| Formula | Space group | Theory | Result |
|---|---|---|---|
| Cu3Au2Ag3Sn4 | P2/m | SevenNet-0 (machine-learned potential) | modulus of rigidity (Hill average) 8.38 GPa; polycrystalline Young's modulus (Hill) 24.04 GPa; Poisson's ratio from the Hill-averaged bulk and shear moduli 0.435; longitudinal wave velocity of the polycrystalline aggregate 2.700 km s⁻¹; polycrystalline shear wave velocity 0.918 km s⁻¹; Debye temperature (elastic) 116.0 K |
| CaMgAsBr | Pmm2 | PBE | modulus of rigidity (Hill average) 6.16 GPa; polycrystalline Young's modulus (Hill) 17.02 GPa; Poisson's ratio from the Hill-averaged bulk and shear moduli 0.381; longitudinal wave velocity of the polycrystalline aggregate 3.434 km s⁻¹; polycrystalline shear wave velocity 1.506 km s⁻¹ |